{"formula": "T2-W₅SiB₂", "xc": "r2SCAN", "share of sunlight that a flat surface absorbs [%]": 30, "plasmonic quality −ε1/ε2 at 633 nm": 0.70, "reflectance at 633 nm [%]": 69, "transmittance of daylight through a film 10 nm thick [%]": 26, "contrast of the reflectance between polarisations at 633 nm [points]": 1, "ratio of the second-greatest to the greatest of the three principal plasma energies": 0.96}
{"formula": "ThSbTe", "sg": "No. 129", "xc": "r2SCAN", "share of sunlight that a flat surface absorbs [%]": 54, "plasmonic quality −ε1/ε2 at 633 nm": 0.00, "reflectance at 633 nm [%]": 30, "transmittance of daylight through a film 10 nm thick [%]": 45}
{"formula": "PaRu3C", "sg": "Pm-3m", "xc": "r2SCAN", "share of sunlight that a flat surface absorbs [%]": 47, "plasmonic quality −ε1/ε2 at 633 nm": 0.00, "reflectance at 633 nm [%]": 48, "transmittance of daylight through a film 10 nm thick [%]": 19}
{"formula": "V₃CAs", "sg": "No. 63", "xc": "r2SCAN", "share of sunlight that a flat surface absorbs [%]": 41, "plasmonic quality −ε1/ε2 at 532 nm": 0.18, "reflectance at 532 nm [%]": 55, "transmittance of daylight through a film 10 nm thick [%]": 22, "contrast of the reflectance between polarisations at 532 nm [points]": 7, "ratio of the second-greatest to the greatest of the three principal plasma energies": 0.97}
{"formula": "CaPdSn₂", "sg": "No. 63", "xc": "r2SCAN", "share of sunlight that a flat surface absorbs [%]": 44, "plasmonic quality −ε1/ε2 at 633 nm": 0.00, "reflectance at 633 nm [%]": 50, "transmittance of daylight through a film 10 nm thick [%]": 26, "contrast of the reflectance between polarisations at 633 nm [points]": 16, "mean ε2 of the transitions between bands from 800 to 2500 nm": 21.7}
{"formula": "Ir₆GeP₂", "sg": "No. 139", "xc": "r2SCAN", "share of sunlight that a flat surface absorbs [%]": 32, "plasmonic quality −ε1/ε2 at 800 nm": 2.98, "reflectance at 800 nm [%]": 87, "transmittance of daylight through a film 10 nm thick [%]": 43, "contrast of the reflectance between polarisations at 800 nm [points]": 1}
{"formula": "TiGa₂", "sg": "No. 141", "xc": "r2SCAN+rVV10", "share of sunlight that a flat surface absorbs [%]": 44, "plasmonic quality −ε1/ε2 at 555 nm": 0.00, "reflectance at 555 nm [%]": 52, "transmittance of daylight through a film 10 nm thick [%]": 22, "contrast of the reflectance between polarisations at 555 nm [points]": 1, "ratio of the second-greatest to the greatest of the three principal plasma energies": 1}
{"formula": "Na2CaHg", "sg": "P4mm", "xc": "r2SCAN+rVV10", "share of sunlight that a flat surface absorbs [%]": 18, "plasmonic quality −ε1/ε2 at 555 nm": 2.77, "reflectance at 555 nm [%]": 80, "transmittance of daylight through a film 10 nm thick [%]": 64, "contrast of the reflectance between polarisations at 555 nm [points]": 6, "ratio of the second-greatest to the greatest of the three principal plasma energies": 0.91}